Calculated properties

## C$_8$H$_{28}$F$_6$N$_2$O$_4$V$_2$ (space group P$\bar{1}$), under an applied pressure of 0.5 GPa
rVV10 results
remark: without LO-TO splitting
highest zone-center phonon: 3204 cm⁻¹

## CdSnSeTe, isolated sheet, ε$_{biax}$ = +2% in plane
PET-OMat-S (machine-learned potential) results
remark: without LO-TO splitting
highest zone-center phonon: 158 cm⁻¹

## MgPt4Zn3 (space group I4/mmm)
PET-OMAD-S (machine-learned potential) results
remark: without LO-TO splitting
highest zone-center phonon: 315 cm⁻¹

## Li$_2$BaNb$_2$O$_7$ (space group I4/mmm)
SevenNet-0 (machine-learned potential) results
remark: without LO-TO splitting
highest zone-center phonon: 771 cm⁻¹

## beta-manganese(II) pyrovanadate, -2.4% isotropic strain within the (001) plane
HSE06 hybrid DFT results
remark: without LO-TO splitting
highest zone-center phonon: 932 cm⁻¹

## C$_6$H$_{12}$N$_2$Te$_4$ (space group P$\bar{1}$)
rVV10 results
remark: without LO-TO splitting
highest zone-center phonon: 3121 cm⁻¹

## K2SnCl4I2 (space group I4/mmm)
MACE-MPA-0 (machine-learned potential) results
remark: without LO-TO splitting
highest zone-center phonon: 273 cm⁻¹

## MgCdSn$_4$O$_6$ (space group Pm)
MACE-MPA-0+D3(BJ) (machine-learned potential) results
remark: without LO-TO splitting
highest zone-center phonon: 547 cm⁻¹

## TaCu$_2$Al (space group P4/mmm)
PET-OMat-S (machine-learned potential) results
remark: without LO-TO splitting
highest zone-center phonon: 280 cm⁻¹

## Hg5ZnSe5Te (space group P3)
Stillinger-Weber (force field) results
remark: without LO-TO splitting
highest zone-center phonon: 292 cm⁻¹

## In$_8$P$_7$Sb (space group P$\bar{4}$m2)
GGA-PBEsol results
remark: without LO-TO splitting
highest zone-center phonon: 327 cm⁻¹

## K$_4$F$_3$Br (space group Pmmm)
vdW-DF-cx results
remark: without LO-TO splitting
highest zone-center phonon: 240 cm⁻¹

## NiAg4 (space group I4/mmm)
PET-OMat-S (machine-learned potential) results
remark: without LO-TO splitting
highest zone-center phonon: 202 cm⁻¹

## SnBi$_2$Se$_2$Te$_2$ (space group Imm2)
PET-MAD-S 1.6 (machine-learned potential) results
remark: without LO-TO splitting
highest zone-center phonon: 172 cm⁻¹

## NaTiPO$_5$ (space group C2/c)
SevenNet-0+D3(BJ) (machine-learned potential) results
remark: without LO-TO splitting
highest zone-center phonon: 1042 cm⁻¹

## NiAs-type titanium monosulphide
HSE06 hybrid DFT results
remark: without LO-TO splitting
highest zone-center phonon: 355 cm⁻¹

## Hg$_4$S$_3$Se (space group P$\bar{4}$m2)
N12 results
remark: without LO-TO splitting
highest zone-center phonon: 260 cm⁻¹

## Pt$_4$In$_3$Sn (space group I4/mmm)
GGA-PBEsol results
remark: without LO-TO splitting
highest zone-center phonon: 171 cm⁻¹

## PtRh$_3$Cu$_2$Al$_{10}$ (space group Amm2)
PET-MAD-S 1.6 (machine-learned potential) results
remark: without LO-TO splitting
highest zone-center phonon: 381 cm⁻¹

## CsKOsO$_4$ (space group I$\bar{4}$)
r2SCAN meta-GGA results
remark: without LO-TO splitting
highest zone-center phonon: 890 cm⁻¹

## WMoS3Se, sheet, +2% uniaxial strain in its plane, at right angles to a shortest lattice vector
PET-OMat-S (machine-learned potential) results
remark: without LO-TO splitting
highest zone-center phonon: 426 cm⁻¹

## TiCrSb (space group Pnma)
r2SCAN meta-GGA results
remark: doubtful; without LO-TO splitting
highest zone-center phonon: 277 cm⁻¹

## InGa$_2$Al$_3$P$_6$ (space group R3)
GGA-PBEsol results
remark: without LO-TO splitting
highest zone-center phonon: 427 cm⁻¹

## CsScSSe (space group R3m)
GGA-PBEsol results
remark: without LO-TO splitting
highest zone-center phonon: 298 cm⁻¹